r²SCAN+U run on Ba3Fe2PtO9 (P-3m1) finished: energy of formation = -2.06 eV per atom
DFT (r2SCAN) run on Al1 Sn1 Zr2 (P2_1/m) finished: energy of formation = -0.55 eV per atom
DFT (r2SCAN) run on PuPd2Au4 (I4/mmm) finished: energy of formation = -0.43 eV per atom
DFT (r2SCAN) run on Ga1 Ir1 O7 Sr3 (Cm) finished: energy of formation = -2.27 eV per atom
r²SCAN+U run on Bi1 Ni2 O6 Tb1 (R3) finished: energy of formation = -1.85 eV per atom
r²SCAN+U run on CoPaO4 (P4/nbm) finished: energy of formation = -2.73 eV per atom
DFT (r2SCAN) run on Au4 Ti3 (I4/mmm) finished: energy of formation = -0.47 eV per atom
r²SCAN+rVV10 run on C5H16N2O11S2U (P-1) finished: energy of formation = -0.97 eV per atom